Task: estimate the SevenNet-l3i5 (machine-learned potential) result for a neutral interstitial O atom (Oᵢ) in monoclinic SrAg₄Ge₂ (P2/m, #10) (pure-element reservoirs, 28-atom supercell).
Answer: E_form -1.69 eV

Task: estimate the PET-MAD-S 1.6 (machine-learned potential) result for a neutral Hf vacancy in HfTaV2Ge2 (P4mm) (24-atom cell, from the pure elements).
Answer: E_form 3.46 eV

Q: What does HSE06 give for a neutral Ta vacancy defect (VTa) (site 4 of 5) in tetragonal Ta₁₄WMo (P4/mmm, #123) (pure-element reservoirs, 32-atom supercell) (remark: doubtful: it includes the strain energy of another functional's geometry)?
A: The E_form is 3.55 eV.

Q: What does SG4 give for a neutral Ti vacancy defect (VTi) (site 4 of 5) in tetragonal Ti₁₂PtIn₃ (P4/mmm, #123) (pure-element reservoirs, 32-atom supercell) (remark: doubtful: it includes the strain energy of another functional's geometry)?
A: The E_form is 1.91 eV.

Q: What does HSE06 give for neutral interstitial Se (Seᵢ) in monoclinic Pd₂AsSe (P2₁/c, #14) (pure-element reservoirs, 32-atom supercell) (remark: doubtful: it includes the strain energy of another functional's geometry)?
A: The E_form is 2.07 eV.

Q: What does rev-vdW-DF2 give for a neutral S-on-Te antisite (site 1 of 5) in Ge7S2Te5 (Cm) (56-atom cell, from the pure elements) (remark: doubtful: it includes the strain energy of another functional's geometry)?
A: The E_form is -0.49 eV.

Task: estimate the r²SCAN+D3(BJ)-ATM result for a neutral O interstitial in Ta2W2VC5 (I4/mmm) (50-atom cell, from the pure elements) (remark: doubtful: it includes the strain energy of another functional's geometry).
Answer: E_form 2.35 eV

Task: estimate the SevenNet-0 (machine-learned potential) result for a neutral Ga vacancy defect (VGa) (site 3 of 4) in orthorhombic Ga₈PAs₇ (Cmm2, #35) (pure-element reservoirs, 32-atom supercell).
Answer: E_form 2.14 eV

Q: What does vdW-DF2 give for a neutral Ca vacancy defect (VCa) in orthorhombic Ca₂Ag₄Al₅ (Fmmm, #69) (pure-element reservoirs, 33-atom supercell) (remark: doubtful: it includes the strain energy of another functional's geometry)?
A: The E_form is 1.90 eV.

Q: What does r²SCAN+rVV10 give for a neutral O vacancy defect (VO) (site 1 of 2) in monoclinic HCrO₂ (Cc, #9) (pure-element reservoirs, 32-atom supercell)?
A: The E_form is 4.61 eV.

Task: estimate the r2SCAN result for neutral antisite Mn on the Co sublattice (MnCo) in cubic HfNbMnCo (F-43m, #216) (pure-element reservoirs, 32-atom supercell).
Answer: E_form 0.45 eV

Task: estimate the HSE06+D3(BJ) result for a neutral Se vacancy defect (VSe) (site 2 of 9) in triclinic Hf₄TaSSe₉ (P1, #1) (pure-element reservoirs, 30-atom supercell) (remark: doubtful: it includes the strain energy of another functional's geometry).
Answer: E_form 3.86 eV